DFT (PBEsol) predicts that Mg4GeSiO8 in P3m1 has a mean electron mass of 0.41 electron masses.
optB88-vdW gives SiSSe in P3m1 a mean electron mass of 0.34 electron masses.
DFT (PBE) gives SnSi6C7 in R3m a mean electron mass of 0.44 electron masses.
DFT (PBEsol) gives Cd3SeTe2 in I-4m2 (-3.6% uniaxial strain along [100], other dimensions held) a mean electron mass of 0.05 electron masses.
PBE+D3 gives LaGaO3 in Imma (-1.5% uniaxial strain along [001]) a mean electron mass of 0.39 electron masses.
r2SCAN meta-GGA predicts that Ba2InNbO6 (barium indium niobate) in P4/mmm (+2% (001) biaxial strain) (remark: doubtful) has a mean electron mass of 0.49 electron masses.
Experimentally, Bi2Te3 (R-3m) has an electron mass of 0.58 m_e (tetradymite, density-of-states). MS2 predicts that Bi2Te3 (bismuth telluride) in R-3m (remark: doubtful: the gap is so narrow that the bands may be inverted) has a mean electron mass of 0.09 electron masses.
revPBE gives Sn2Ge2SeTe3 in Cm ([001] axis strained uniaxially by -1%) (remark: doubtful) a mean electron mass of 0.26 electron masses.
r2SCAN meta-GGA gives rutile GeO2 in P42/mnm (+1% biaxial strain in the (100) plane) a mean electron mass of 0.25 electron masses.
DFT (PBE) predicts that LaScO3 (lanthanum scandate) in P3m1 has a mean electron mass of 0.98 electron masses.
r2SCAN meta-GGA gives Zn5S4Se in R3m a mean electron mass of 0.18 electron masses.
DFT (PBEsol) predicts that Cu2InAlO4 in P-3m1 (+1.6% (0001) biaxial strain) has a mean electron mass of 0.54 electron masses.